First-principles data

We ran HSE06 on r2SCAN geometries on slip by 1/6[112̄] on the (111) plane in cubic germanium (Fd3̄m) (glide set, n = 10×10²⁰ cm⁻³) (remark: not checked against measurements; the cell has little or no gap) and found that its unstable stacking fault energy γ_usf with relaxation only normal to the slip plane is 1745 mJ/m² and its generalized stacking fault energy (GSFE) at the end of the slip path, relaxed only normal to the fault plane is 55.9 mJ/m².
We ran r²SCAN on slip by 1/2[11̄0] on the (111) plane in cubic aluminum arsenide (F4̄3m) (shuffle set, 3% tensile strain normal to the slip plane, including work against the constant normal stress) (remark: not checked against measurements) and found that its unstable stacking fault energy γ_usf with relaxation only normal to the slip plane is 1252 mJ/m², its normalised shear displacement at the peak of the γ-line, out-of-plane relaxation only is 0.5 and its theoretical shear strength from the maximum slope of the γ-surface slip path, with relaxation only perpendicular to the slip plane is 10.34 GPa.
We ran HSE06 on r2SCAN geometries on slip by 1/2[11̄0] on the (111) plane in cubic gallium antimonide (F4̄3m) (glide set) (remark: not checked against measurements; the cell has little or no gap) and found that its unstable stacking fault energy γ_usf with relaxation only normal to the slip plane is 2820 mJ/m².
We ran PBEsol on r2SCAN geometries on slip by 1/6[112̄] on the (111) plane in cubic platinum (Fm3̄m) (remark: not checked against measurements) and found that its unstable stacking fault energy γ_usf with relaxation only normal to the slip plane is 332 mJ/m² and its generalized stacking fault energy (GSFE) at the end of the slip path, relaxed only normal to the fault plane is 323 mJ/m².
When slip by 1/3[1̄21̄0] on the (101̄0) plane in hexagonal ruthenium metal (P6₃/mmc) is calculated with PBEsol on r2SCAN geometries (remark: not checked against measurements), the unstable stacking fault energy γ_usf with relaxation only normal to the slip plane is 1260 mJ/m².
When slip by 1/2[1-10] on (111) in InSb (F-43m) (in the shuffle set, under 2% tensile biaxial strain in the plane) is calculated with LDA on r2SCAN geometries (remark: not checked against measurements), the unstable stacking fault energy γ_usf with relaxation only normal to the slip plane is 683 mJ/m².
When slip by 1/2[11̄0] on the (111) plane in cubic aluminum antimonide (F4̄3m) (shuffle set, 3% compressive strain normal to the slip plane, including work against the constant normal stress) is calculated with HSE06 on r2SCAN geometries (remark: not checked against measurements), the unstable stacking fault energy γ_usf with relaxation only normal to the slip plane is 1002 mJ/m².
We ran PBEsol on r2SCAN geometries on slip by 1/2[11̄0] on the (111) plane in cubic zinc telluride (F4̄3m) (slip between the widely spaced atomic planes (shuffle)) (remark: not checked against measurements) and found that its unstable stacking fault energy γ_usf with relaxation only normal to the slip plane is 718 mJ/m².
We ran r²SCAN on slip by 1/2[1-10] on (111) in ZnS (F-43m) (in the shuffle set, under 2% tensile biaxial strain in the plane) (remark: not checked against measurements) and found that its unstable SFE with both in-plane and out-of-plane relaxation is 883 mJ/m² and its fractional slip displacement at the energy maximum, with lateral as well as normal relaxation is 0.5.
We ran HSE06 on r2SCAN geometries on slip by 1/6[112̄] on the (111) plane in cubic gallium(III) phosphide (F4̄3m) (glide set, n = 10×10²⁰ cm⁻³) (remark: not checked against measurements) and found that its unstable stacking fault energy γ_usf with relaxation only normal to the slip plane is 1405 mJ/m² and its generalized stacking fault energy (GSFE) at the end of the slip path, relaxed only normal to the fault plane is 28.4 mJ/m².
When slip by 1/2[11̄0] on the (110) plane in cubic titanium mononitride (Fm3̄m) is calculated with RPBE on r2SCAN geometries (remark: not checked against measurements), the unstable stacking fault energy γ_usf with relaxation only normal to the slip plane is 1191 mJ/m².
When slip by 1/2[11̄0] on the (111) plane in cubic boron phosphide (F4̄3m) (slip between the widely spaced atomic planes (shuffle)) is calculated with r²SCAN (remark: not checked against measurements), the unstable stacking fault energy γ_usf with relaxation only normal to the slip plane is 3733 mJ/m², the normalised shear displacement at the peak of the γ-line, out-of-plane relaxation only is 0.5 and the theoretical shear strength from the maximum slope of the γ-surface slip path, with relaxation only perpendicular to the slip plane is 40.48 GPa.